formula & symmetry & system & method & remark & result \\
\hline
Co$_{5}$Ni$_{4}$CuAg$_{2}$ intermetallic & #8 & - & BEEF-vdW & doubtful: it includes the strain energy of another functional's geometry & E$_{form}$ 0.2 eV per atom \\
PrCrO4 & I41/amd & (100) surface, 3.6 Å film & DFT (PBEsol) & - & electron work function 4.2 eV \\